Simulation summary

At the scalar-relativistic r2SCAN level, the Ne–Na pair (neutral atoms, isolated) (lowest electronic state found, positive if the Na end is positive) shows a permanent dipole moment (PDM) at R = 0.1 Å of 0.74 D, a permanent dipole moment (PDM) at R = 0.125 Å of -0.15 D, a permanent dipole moment (PDM) at R = 0.15 Å of -0.29 D, a permanent dipole moment (PDM) at R = 0.2 Å of -0.33 D, a permanent dipole moment (PDM) at R = 0.25 Å of -0.34 D and a permanent dipole moment (PDM) at R = 0.3 Å of 0.00 D.

At the PBE0-D3(BJ) level, gaseous TiH2 shows a molecular dipole moment of 3.08 D, an E(HOMO) of -5.61 eV, a calculated ΔE_HOMO-LUMO of 3.78 eV, a zero point energy of 22.5 kJ mol⁻¹, an absolute entropy at 298 K (standard state) of 227 J/(mol K) and a calculated harmonic wavenumber of the strongest IR absorption band of 1592 cm-1.

At the PBE0-D3(BJ) level, gaseous [La(OiPr)3]2 shows a molecular dipole moment of 0.12 D, an E(HOMO) of -6.95 eV, a calculated ΔE_HOMO-LUMO of 6.32 eV, a zero point energy of 1531.5 kJ mol⁻¹, an absolute entropy at 298 K (standard state) of 1014 J/(mol K) and a calculated harmonic wavenumber of the strongest IR absorption band of 1191 cm-1.

At the ωB97M-V without VV10//ωB97X-D3(BJ) level, gaseous ZnCl2(OMe2) (name: dichloro(dimethyl ether)zinc) shows an electric dipole moment of 5.69 D.

According to ωB97M-V without VV10//ωB97X-D3(BJ), gaseous Ga(vinyl)2 (name: divinylgallium) has an electric dipole moment of 0.38 D.

At the ωB97X-D3(BJ) level, gaseous Hf(Si(OSiH3)3)I3 shows an electric dipole moment of 3.09 D.

According to PBE0-D3(BJ), gaseous [RhCl(PF3)2]2 has a molecular dipole moment of 0.01 D, an E(HOMO) of -7.36 eV, a calculated ΔE_HOMO-LUMO of 4.80 eV, a zero point energy of 126.1 kJ mol⁻¹, an absolute entropy at 298 K (standard state) of 727 J/(mol K) and a calculated harmonic wavenumber of the strongest IR absorption band of 931 cm-1.

According to scalar-relativistic r2SCAN, the Os–Pb pair (neutral atoms, isolated) (lowest electronic state found, positive if the Pb end is positive) has a permanent dipole moment (PDM) at R = 0.45 Å of 1.54 D, a permanent dipole moment (PDM) at R = 0.5 Å of -0.19 D, a permanent dipole moment (PDM) at R = 0.6 Å of 1.82 D, a permanent dipole moment (PDM) at R = 0.7 Å of 2.05 D, a permanent dipole moment (PDM) at R = 0.8 Å of 1.95 D and a permanent dipole moment (PDM) at R = 0.9 Å of 1.42 D.

At the scalar-relativistic r2SCAN level, the Hg–Bi pair (neutral atoms, isolated) (lowest electronic state found, positive if the Bi end is positive) shows a permanent dipole moment (PDM) at R = 1.6 Å of -0.49 D, a permanent dipole moment (PDM) at R = 1.8 Å of -0.93 D, a permanent dipole moment (PDM) at R = 2 Å of -1.26 D, a permanent dipole moment (PDM) at R = 2.2 Å of -1.54 D, a permanent dipole moment (PDM) at R = 2.4 Å of 0.73 D and a permanent dipole moment (PDM) at R = 2.6 Å of 0.56 D.

At the PBE0-D3(BJ) level, gaseous PtCl2 (remark: spin-orbit coupling is treated only roughly) shows a μ of 0.00 D, a HOMO energy (E_HOMO) of -8.42 eV, a calculated E_LUMO − E_HOMO of 3.24 eV, a zero-point vibration energy of 6.0 kJ mol⁻¹ and a standard molar entropy S°_m(298 K) of 286 J/(mol K).

According to ωB97M-V without VV10//ωB97X-D3(BJ), gaseous ReI5 (name: rhenium pentaiodide) has an electric dipole moment of 0.01 D.

According to rev-vdW-DF2, gaseous Ga(CH2tBu)2(acac) (CH2tBu has SMILES CC(C)(C)[CH2-]) (from the crystal with space group P-1, 2 formula units per primitive cell, hypothetical packing copied from the In analogue) has an electric dipole moment of 3.03 D, an average length of the Ga–O bonds of 1.982 Å and an average length of the Ga–C bonds of 1.983 Å.

At the ωB97M-V without VV10//ωB97X-D3(BJ) level, gaseous Ir(PMe3) (name: (trimethylphosphine)iridium) shows an electric dipole moment of 2.07 D.

According to PBE0-D3(BJ), gaseous GaMe2(iPr) has a molecular dipole moment of 0.16 D, an E(HOMO) of -6.71 eV, a calculated ΔE_HOMO-LUMO of 6.07 eV, a zero point energy of 429.5 kJ mol⁻¹, an absolute entropy at 298 K (standard state) of 434 J/(mol K) and a calculated harmonic wavenumber of the strongest IR absorption band of 3015 cm-1.

According to scalar-relativistic r2SCAN, the Ru–Sn pair (neutral atoms, isolated) (lowest electronic state found, positive if the Sn end is positive) has a permanent dipole moment (PDM) at R = 0.8 Å of 1.23 D, a permanent dipole moment (PDM) at R = 0.9 Å of 0.93 D, a permanent dipole moment (PDM) at R = 1 Å of -0.56 D, a permanent dipole moment (PDM) at R = 1.1 Å of -0.20 D, a permanent dipole moment (PDM) at R = 1.2 Å of -0.10 D and a permanent dipole moment (PDM) at R = 1.3 Å of 0.43 D.

According to scalar-relativistic r2SCAN, an isolated pair of neutral Fe and Ag atoms (lowest electronic state found, positive if the Ag end is positive) has a permanent dipole moment (PDM) at R = 1.3 Å of -0.10 D, a permanent dipole moment (PDM) at R = 1.4 Å of -0.55 D, a permanent dipole moment (PDM) at R = 1.5 Å of 0.15 D, a permanent dipole moment (PDM) at R = 1.6 Å of 0.01 D, a permanent dipole moment (PDM) at R = 1.8 Å of -0.25 D and a permanent dipole moment (PDM) at R = 2 Å of -0.31 D.